DFT results

When orthorhombic As1 Bi1 F2 Sr2 Zn2 (Imma) is calculated with DFT-HSE06 (remark: doubtful: the cell and its end members may not have kept one structure), the enthalpy of mixing ΔH_mix from the P4/nmm end members SrZnBiF and SrZnAsF is 17.07 meV per atom.